At the r²SCAN level, Ca3CuZn8 in R3m, No. 160 shows a ΔEf of -0.17 eV per atom.

According to r2SCAN+rVV10, TlBiHgCl6 in P-31c, No. 163 has a shortest Hg–Cl distance of 2.68 Å, a shortest Bi–Cl distance of 2.72 Å and a shortest Tl–Cl distance of 3.15 Å.